- SnGe7 (space group Amm2), neutral Ge vacancy (site 3 of 5), 32-atom cell: GGA-PBE DOS near EF (about ±0.4 eV) 0.185 states/eV per atom
- Mn3Co3Si2 (space group R-3m): DFT-LDA (remark: doubtful) DOS near EF (about ±0.4 eV) 1.242 states/eV per atom, spin polarization P close to the Fermi level 20.27 %, largest atomic spin magnetic moment 2.632 Bohr magnetons
- Ru4PdNi3Si4 (space group Pm), neutral Pd_Si center (next to 2 Ni, 2 Pd and 5 Ru), cell size N_atoms = 24: SCAN DOS near EF (about ±0.4 eV) 0.754 states/eV per atom
- NbWMo2S8 (space group Pm): RPBE (remark: doubtful) DOS near EF (about ±0.4 eV) 0.233 states/eV per atom
- ordered Zr2Ga0.5Al0.5C (space group P-6m2): GGA-PBE DOS near EF (about ±0.4 eV) 0.394 states/eV per atom
- C14 HfAl2, neutral V_Hf center, cell size N_atoms = 36: GGA-PBEsol DOS near EF (about ±0.4 eV) 0.358 states/eV per atom
- HgReO3 (space group Pm-3m): r2SCAN meta-GGA DOS near EF (about ±0.4 eV) 0.529 states/eV per atom
- Os (space group P63/mmc), Ag substituting for Os, under +1.5% of biaxial strain in the (0001) plane, 6.25% Ag: WC DOS near EF (about ±0.4 eV) 0.730 states/eV per atom
- YIn3N4 (space group Pm-3m), neutral V_Y center, cell size N_atoms = 32: DFT-LDA DOS near EF (about ±0.4 eV) 0.560 states/eV per atom
- ordered VSSe0.5Te0.5 (space group P3m1), neutral Vac_V center (next to 6 S), cell size N_atoms = 36: PBE+D3(BJ) DOS near EF (about ±0.4 eV) 0.540 states/eV per atom, spin polarization P close to the Fermi level -16.89 %, total spin magnetic moment of the cell 7.932 Bohr magnetons, largest atomic spin magnetic moment 0.742 Bohr magnetons
- fcc ruthenium, neutral B_i center, cell size N_atoms = 36: GGA-PBEsol DOS near EF (about ±0.4 eV) 0.999 states/eV per atom
- Mo3Al3SiGe2 (space group C2): r2SCAN meta-GGA DOS near EF (about ±0.4 eV) 0.441 states/eV per atom, formation energy referenced to the P3212 phases of MoAlGe and MoAlSi 2.879 meV per atom
- CSi3 (space group P-4m2), neutral C_i center, cell size N_atoms = 32: GFN1-xTB (tight binding) DOS near EF (about ±0.4 eV) 0.148 states/eV per atom
- PdCuSi2Ge2 (space group R3m): DFT-LDA DOS near EF (about ±0.4 eV) 0.352 states/eV per atom
- Cu2FeSSe2 (space group P3m1): GGA-PBEsol DOS near EF (about ±0.4 eV) 0.509 states/eV per atom, spin polarization P close to the Fermi level -13.08 %, largest atomic spin magnetic moment 2.564 Bohr magnetons
- C14 YOs2, La_Y center, 1-in-12 replacement: GGA-PBEsol DOS near EF (about ±0.4 eV) 0.937 states/eV per atom